We ran LAK on r2SCAN geometries on an O atom (bonded to 1 In, 1 Ga and 2 Zn; 3.55 Å from the defect) at interstitial H (charge -1; as a hydroxyl; nearest metals Ga at 2.5 Å, Ga at 2.5 Å, Ga at 2.8 Å, Ga at 2.9 Å and In at 3.0 Å) in amorphous InGaZnO4 (remark: such values missed their lab check; a learned potential made the glass; metals trap two of the electrons, and in HSE06 such forms are almost never as stable as charge +1; includes a lasting rearrangement of the glass) and found that its ¹⁷O quadrupole coupling C_Q (eQV_zz/h) is -2.36 MHz.
When an O atom (bonded to 3 In and 1 Ga; 3.91 Å from the defect) at interstitial H (charge +1; as a hydroxyl; nearest metals In at 2.6 Å, In at 2.8 Å, In at 2.9 Å, In at 3.0 Å and Ga at 3.1 Å) in amorphous In-Ga-Zn oxide (In:Ga:Zn = 2:2:1) is calculated with HSE06 on r2SCAN geometries (remark: such values missed their lab check; a learned potential made the glass), the ¹⁷O quadrupole coupling C_Q (eQV_zz/h) is -1.91 MHz.
When an O atom (bonded to 1 In, 1 Ga and 2 Zn; 3.85 Å from the defect) at interstitial H (charge -1; as a hydroxyl; nearest metals Zn at 2.4 Å, Zn at 2.4 Å, Zn at 2.6 Å, In at 2.9 Å and In at 3.0 Å) in amorphous InGaZnO_x (In/Ga/Zn molar ratio 2/1/2) is calculated with r2SCAN meta-GGA (remark: such values missed their lab check; a learned potential made the glass; it may ionize in a larger cell; metals trap two of the electrons, and in HSE06 such forms are almost never as stable as charge +1; includes a lasting rearrangement of the glass; the sign means little, as η is near 1), the ¹⁷O quadrupole coupling C_Q (eQV_zz/h) is 1.54 MHz and the EFG tensor asymmetry is 0.92.
When an O atom (bonded to 3 In and 1 Zn; 3.75 Å from the defect) at an O vacancy (charge +2; the missing O was bonded to 2 In, 1 Ga and 1 Zn; nearest metals Zn at 2.2 Å, Ga at 2.4 Å, In at 2.4 Å, In at 2.6 Å and Zn at 3.5 Å) in amorphous InGaZnO_x (In/Ga/Zn molar ratio 2/1/1) is calculated with LAK on r2SCAN geometries (remark: such values missed their lab check; a learned potential made the glass), the ¹⁷O quadrupole coupling C_Q (eQV_zz/h) is 2.96 MHz.